Computed values

r²SCAN+rVV10 run on Au6Cd7F2 (Immm) finished: density ρ = 12.68 g/cm^3, signed distance to the hull of all other phases (positive above) = 65 meV per atom, E_coh per atom = 2.88 eV atom⁻¹, DOS at E_F = 0.25 per eV per atom
rev-vdW-DF2 run on BiSb₃O₆ (Cm) finished: density ρ = 6.17 g/cm^3
r²SCAN+D4 run on CuHS (P21) finished: density ρ = 3.78 g/cm^3, signed distance to the hull of all other phases (positive above) = 34 meV per atom
r²SCAN+rVV10 run on lead fluoride PbF₄ (I4/mmm) finished: density ρ = 6.66 g/cm^3, signed distance to the hull of all other phases (positive above) = 33 meV per atom, E_coh per atom = 3.40 eV atom⁻¹; vs experiment: density 6.7 g/cm³ (tetragonal, 298 K), cohesive energy 3.02 eV per atom (heats of formation)